Calculated properties

[DFT-PBEsol] CrCuPt₆ (space group Fm3̄m), at 6 GPa: degree of spin polarisation around EF = 21.49 %, maximum spin magnetic moment on a single atom = 2.305 Bohr magnetons
[DFT-r2SCAN] Al₄Ce₂PdPt₅ (space group Cmmm), on the lattice of Ca2PdPt5Al4: degree of spin polarisation around EF = 52.14 %, maximum spin magnetic moment on a single atom = 0.998 Bohr magnetons
[DFT-r2SCAN] CdV (space group P2₁/m): degree of spin polarisation around EF = -8.39 %, maximum spin magnetic moment on a single atom = 0.430 Bohr magnetons
[DFT-HSE06] EuCu2Al3 (space group P6/mmm): degree of spin polarisation around EF = 2.27 %, maximum spin magnetic moment on a single atom = 6.901 Bohr magnetons
[AM05] Br₂Cl₄CsIrRb (space group I4̄m2), +3.6% biaxial strain in the (001) plane, other dimensions held: degree of spin polarisation around EF = -69.06 %, maximum spin magnetic moment on a single atom = 0.587 Bohr magnetons
[optPBE-vdW] AgBr₆CuIr (space group R3), -1.2% biaxial strain in the (0001) plane (remark: doubtful: the smearing may have much effect on the result): degree of spin polarisation around EF = -41.06 %, maximum spin magnetic moment on a single atom = 0.310 Bohr magnetons
[DFT-r2SCAN] BaFeGeO₆ (space group P312), on the lattice of BaRuGeO6: degree of spin polarisation around EF = 81.30 %, maximum spin magnetic moment on a single atom = 2.528 Bohr magnetons
[mBEEF] Ba2RuPbS6 (space group P4/mmm), at 1 GPa (remark: doubtful): degree of spin polarisation around EF = -54.02 %
[DFT-HSE06] Al₅Co₂Ni₂Pt (space group R3m) (remark: doubtful): degree of spin polarisation around EF = 35.96 %, maximum spin magnetic moment on a single atom = 1.572 Bohr magnetons
[vdW-DF-C09] Br₄Cs₂I₂V (space group I4/mmm): degree of spin polarisation around EF = 98.48 %, maximum spin magnetic moment on a single atom = 1.150 Bohr magnetons
[DFT (LDA)] Br₃RbTi (space group P6₃/mmc), -2.4% biaxial strain in the (11-20) plane, other dimensions held (remark: doubtful): degree of spin polarisation around EF = 61.16 %
[DFT (LDA)] S₄Te₂VW₂ (space group P3m1) (remark: doubtful: the smearing may have much effect on the result): degree of spin polarisation around EF = -2.10 %, maximum spin magnetic moment on a single atom = 0.369 Bohr magnetons
[DFT (LDA)] Cl₆CoNi (space group P3̄1m): degree of spin polarisation around EF = 90.55 %, maximum spin magnetic moment on a single atom = 0.704 Bohr magnetons
[DFT (LDA)] Cu₂Pd₄Pt₂Ru (space group Imm2) (remark: doubtful: the smearing may have much effect on the result): degree of spin polarisation around EF = -1.46 %, maximum spin magnetic moment on a single atom = 0.727 Bohr magnetons
[AM05] FeGa₂MnNi₄ (space group P4/mmm), +1% uniaxial strain along [001]: degree of spin polarisation around EF = -53.56 %, maximum spin magnetic moment on a single atom = 3.281 Bohr magnetons
[MVS] Cr3Fe (space group Cmcm), -2.4% biaxial strain in the (001) plane (remark: doubtful): degree of spin polarisation around EF = 41.86 %, maximum spin magnetic moment on a single atom = 2.346 Bohr magnetons
[DFT-PBEsol] Br₄Cl₂Cs₂Ir (space group I4/mmm) (remark: doubtful: the smearing may have much effect on the result): degree of spin polarisation around EF = -62.57 %, maximum spin magnetic moment on a single atom = 0.558 Bohr magnetons
[mBEEF] Ni₇Ti (space group P6̄m2): degree of spin polarisation around EF = -63.49 %, maximum spin magnetic moment on a single atom = 0.741 Bohr magnetons
[HSEsol] Fe₆Ge₄Si₂Ti (space group P6/mmm): degree of spin polarisation around EF = 4.06 %
[vdW-DF2] KPrS₂ (space group R3̄m): degree of spin polarisation around EF = 100 %, maximum spin magnetic moment on a single atom = 1.908 Bohr magnetons
[LDA+U] CoF₆Ga (space group R3̄), +1.5% uniaxial strain along [0001]: degree of spin polarisation around EF = -100 %, maximum spin magnetic moment on a single atom = 3.210 Bohr magnetons
[DFT-PBEsol] MnPd₃ (space group P6₃/mmc) (remark: doubtful): degree of spin polarisation around EF = -7.20 %
[DFT-r2SCAN] Co₆CuNi₅ (space group Immm): degree of spin polarisation around EF = -68.09 %, maximum spin magnetic moment on a single atom = 1.944 Bohr magnetons
[DFT-HSE06] InMnNb (space group P6₃/mmc) (remark: doubtful): degree of spin polarisation around EF = 7.02 %
[DFT-r2SCAN] Fe₃MnNiPd₃ (space group Pmm2): degree of spin polarisation around EF = -56.44 %, maximum spin magnetic moment on a single atom = 3.893 Bohr magnetons
[DFT-PBEsol] Al₃Ni₂Ru₄Ti₃ (space group P3̄m1): degree of spin polarisation around EF = 2.10 %, maximum spin magnetic moment on a single atom = 0.146 Bohr magnetons
[DFT-r2SCAN] As₃CoLa₂Rh₄ (space group P4̄m2) (remark: doubtful): degree of spin polarisation around EF = -25.69 %, maximum spin magnetic moment on a single atom = 2.120 Bohr magnetons
[vdW-DF2] Li₃Na₃NiO₆Zn₂ (space group P31m): degree of spin polarisation around EF = -99.93 %, maximum spin magnetic moment on a single atom = 1.496 Bohr magnetons
[DFT-r2SCAN] CrPt₇ (space group Fm3̄m) (remark: doubtful): degree of spin polarisation around EF = 29.87 %
[DFT-PBEsol] Mn5Fe (space group Cmmm) (remark: doubtful: the run may have ended in a false, metastable or unconverged electronic or spin state): degree of spin polarisation around EF = -5.64 %, polycrystalline shear modulus in the Voigt-Reuss-Hill approximation = 127.5 GPa, VRH-averaged elastic modulus E = 315.6 GPa, maximum spin magnetic moment on a single atom = 1.501 Bohr magnetons
[DFT-PBEsol] Mn2AlGaN (space group P4/mmm): degree of spin polarisation around EF = -13.85 %, polycrystalline shear modulus in the Voigt-Reuss-Hill approximation = 52.35 GPa, VRH-averaged elastic modulus E = 137.2 GPa, elastic stiffness coefficient c11 = 199.1 GPa, elastic stiffness coefficient c12 = 55.69 GPa, elastic stiffness coefficient c13 = 80.82 GPa
[DFT-PBEsol] Co₂MnPb (space group Fm3̄m), -1.5% uniaxial strain along [001] (remark: doubtful): degree of spin polarisation around EF = 48.81 %